Computed values

Task: estimate the r2SCAN result for a Ga atom (bonded to 4 O; 3.47 Å from the defect) at an O vacancy holding two H (charge +2; as one H on metal and a hydroxyl; the missing O was bonded to 2 In and 2 Zn; nearest metals Zn at 1.7 Å, Zn at 1.9 Å, In at 2.9 Å, In at 3.4 Å and Ga at 3.5 Å) in amorphous InGaZnO4 (cooled at 270 K/ps) (remark: not checked against measurements; a learned potential made the glass; includes a lasting rearrangement of the glass; without the cell's charged background, about 0.2 eV higher per unit of positive charge; with the core hole its sign may differ).
Answer: Ga 1s binding energy shift in the initial-state approximation, relative to the Ga mean in the pristine film -0.16 eV and initial-state ΔBE(Ga 1s) vs. the same atom without the defect 0.04 eV

Task: estimate the r2SCAN result for a Ga atom (bonded to 4 O; 2.58 Å from the defect) at interstitial H (charge +1; as a hydroxyl; nearest metals Zn at 2.2 Å, Zn at 2.4 Å, Zn at 2.4 Å, Ga at 2.6 Å and Zn at 2.8 Å) in non-crystalline In–Ga–Zn oxide with [In]:[Ga]:[Zn] = 1:3:6 (remark: not checked against measurements; a learned potential made the glass; includes a lasting rearrangement of the glass; without the cell's charged background, about 0.2 eV higher per unit of positive charge; with the core hole its sign may differ).
Answer: Ga 1s binding energy shift in the initial-state approximation, relative to the Ga mean in the pristine film -0.14 eV and initial-state ΔBE(Ga 1s) vs. the same atom without the defect 0.03 eV

Q: What does r2SCAN give for a Ga atom (bonded to 4 O; 3.69 Å from the defect) at an O vacancy holding one H (charge -1; as H on metal; the missing O was bonded to 2 Ga and 1 Zn; nearest metals Ga at 1.6 Å, Ga at 1.7 Å, Zn at 2.1 Å, Zn at 2.6 Å and Zn at 3.5 Å) in amorphous Ga-Zn oxide (Ga:Zn = 1:2) (remark: not checked against measurements; a learned potential made the glass; metals trap two of the electrons, and in HSE06 such forms are almost never as stable as charge +1; without the cell's charged background, about 0.2 eV higher per unit of positive charge; with the core hole its sign may differ)?
A: The Ga 1s binding energy shift in the initial-state approximation, relative to the Ga mean in the pristine film is 0.23 eV and the initial-state ΔBE(Ga 1s) vs. the same atom without the defect is 0.03 eV.

Task: estimate the r2SCAN result for a Ga atom (neighbours O at 1.85, 1.86 and 1.87 Å; H at 1.63 Å; nearest metal In at 3.02 Å; 1.63 Å from the defect) at an O vacancy holding one H (charge +1; as H on metal; the missing O was bonded to 1 In, 1 Ga and 1 Zn; nearest metals Zn at 1.8 Å, Ga at 2.0 Å, In at 2.7 Å, Zn at 3.3 Å and Zn at 3.4 Å) in non-crystalline In–Ga–Zn oxide with [In]:[Ga]:[Zn] = 5:1:6 (remark: not checked against measurements; a learned potential made the glass; without the cell's charged background, about 0.2 eV higher per unit of positive charge; with the core hole its sign may differ).
Answer: Ga 1s binding energy shift in the initial-state approximation, relative to the Ga mean in the pristine film 0.32 eV and initial-state ΔBE(Ga 1s) vs. the same atom without the defect 0.44 eV

Q: What does r2SCAN give for a Ga atom (bonded to 6 O; 3.60 Å from the defect) at interstitial H (charge -1; as H on metal; nearest metals Ga at 1.7 Å, In at 2.0 Å, Ga at 3.1 Å, Ga at 3.2 Å and Ga at 3.2 Å) in amorphous indium-gallium oxide (1:5 In:Ga) (remark: not checked against measurements; a learned potential made the glass; usually not the lowest form at this charge; includes a lasting rearrangement of the glass; without the cell's charged background, about 0.2 eV higher per unit of positive charge; with the core hole its sign may differ)?
A: The Ga 1s binding energy shift in the initial-state approximation, relative to the Ga mean in the pristine film is -0.61 eV and the initial-state ΔBE(Ga 1s) vs. the same atom without the defect is -0.21 eV.

Task: estimate the r2SCAN result for a Ga atom (bonded to 5 O; 3.22 Å from the defect) at an O vacancy holding one H (charge +1; as H on metal; the missing O was bonded to 4 Ga; nearest metals Ga at 1.8 Å, Ga at 2.1 Å, Ga at 2.2 Å, Ga at 2.3 Å and Ga at 3.4 Å) in a-Ga2O3 (remark: not checked against measurements; a learned potential made the glass; without the cell's charged background, about 0.2 eV higher per unit of positive charge; with the core hole its sign may differ).
Answer: Ga 1s binding energy shift in the initial-state approximation, relative to the Ga mean in the pristine film 0.31 eV and initial-state ΔBE(Ga 1s) vs. the same atom without the defect 0.08 eV

Task: estimate the r2SCAN result for a Ga atom (bonded to 4 O; 3.28 Å from the defect) at interstitial H (charge -1; as H on metal; nearest metals Ga at 1.5 Å, In at 2.3 Å, Zn at 2.5 Å, Zn at 2.5 Å and Zn at 3.1 Å) in non-crystalline In–Ga–Zn oxide with [In]:[Ga]:[Zn] = 1:1:4 (remark: not checked against measurements; a learned potential made the glass; usually not the lowest form at this charge; includes a lasting rearrangement of the glass; without the cell's charged background, about 0.2 eV higher per unit of positive charge; with the core hole its sign may differ).
Answer: Ga 1s binding energy shift in the initial-state approximation, relative to the Ga mean in the pristine film -0.03 eV and initial-state ΔBE(Ga 1s) vs. the same atom without the defect 0.17 eV

Task: estimate the r2SCAN result for a Ga atom (bonded to 4 O; 3.31 Å from the defect) at an O vacancy holding one H (charge +1; as H on metal; the missing O was bonded to 3 Ga; nearest metals Ga at 1.8 Å, Ga at 2.0 Å, Ga at 2.3 Å, Ga at 3.3 Å and Zn at 3.4 Å) in amorphous gallium-zinc oxide (2:1 Ga:Zn) (remark: not checked against measurements; a learned potential made the glass; without the cell's charged background, about 0.2 eV higher per unit of positive charge; with the core hole its sign may differ).
Answer: Ga 1s binding energy shift in the initial-state approximation, relative to the Ga mean in the pristine film 0.31 eV and initial-state ΔBE(Ga 1s) vs. the same atom without the defect 0.15 eV